orthorhombic TiV3C (space group Pnma, No. 62), Br interstitial / r2SCAN / net spin moment change of the simulation cell after inserting one bromine atom: 0.00 μB
monoclinic Zr5NbC6 (space group C2/m, No. 12), Br interstitial / r2SCAN / net spin moment change of the simulation cell after inserting one bromine atom: 0.00 μB